Calculated properties

rev-vdW-DF2 run on trigonal SnLiAs (#156) finished: near-Fermi-level density of states (DOS, window half-width ≈ 0.2 eV) = 0.125 states/eV per atom, polycrystalline shear modulus in the Voigt-Reuss-Hill approximation = 10.16 GPa, polycrystalline Young's modulus (Hill) = 26.63 GPa, stiffness matrix element C11 = 64.58 GPa, stiffness matrix element C12 = 22.99 GPa, stiffness matrix element C13 = 14.74 GPa
PBEsol+D3 run on triclinic In₆Te₃SeS₂ (#1) finished: calculated electronic band gap = 0.66 eV
WC run on Si3C (P3m1), at 5 GPa finished: V/N = 13.9 Å^3/atom
HSE12s run on Ca3Al2S6 (R3) finished: calculated electronic band gap = 3.31 eV
DFT (r2SCAN) run on orthorhombic InBiO₃ (#33), +0.5% biaxial strain parallel to (010) finished: min. optical phonon freq. at Γ (imag. as negative) = 61.37 cm^-1
hybrid DFT (HSE06) run on orthorhombic AuLaTe₂ (#58) finished: V/N = 35.1 Å^3/atom
DFT (LDA) run on rhombohedral ZrCoF₆ (#148) finished: magnetic moment = 0.38 μ_B/atom
hybrid DFT (HSE06) run on cubic RbPN₂ (#227) finished: calculated electronic band gap = 4.34 eV